compound	space group	case	theory	Q_Bader(La), lowest-energy state [e]	La magnetic moment in the lowest-energy configuration [μ_B]	ΔV_rel (ground state) [Å³]	minimum La-N distance in the ground state [angstrom]
hexagonal niobium nitride (NbN)	P-6m2, hexagonal	lanthanum diffusion by exchange with a vacancy, Nb-site substitutional–vacancy pair, vacancy also on the Nb site	DFT-r2SCAN	1.47	0	6.3	2.33